DFT results

Crystal, System, Theory, Remark, "Ga 2p core-level shift in the initial-state approximation, with respect to the same atom in the absence of the defect [eV]", Final-state contribution to the Ga 2p core-level shift relative to the same atom without the defect [eV]
SiO2 on the polar faces of GaN, Ga atom (bonded to 3 N at 1.98 to 2.02 Å; 3.0 Å from the defect's centre; 0.6 Å into the GaN from the interface at the Ga face (0001) of GaN) at an O vacancy with added F (charge 0; spin moment 1 μB; 1.0 Å into the amorphous SiO2 from the interface at the Ga face (0001) of GaN) in a stack, PBEsol ΔSCF on HSE06 geometries, atoms' shifts narrowly missed their lab check; one small model of the interface, -0.60, -0.26